First-principles data

| crystal | symmetry | system | theory | remark | atomic volume [Å^3/atom] |
|---|---|---|---|---|---|
| τ-MnAl | P4/mmm | -2.4% biaxial strain in the (110) plane | HSE03 | doubtful | 15 |
| BAl4PSb4 | R3m, no. 160 | - | MS-PBEl | - | 26 |
| Sr3OSe2 | P-3m1, no. 164 | - | LDA | - | 24 |
| InSnSb | P3m1, no. 156 | - | PBEsol | - | 28 |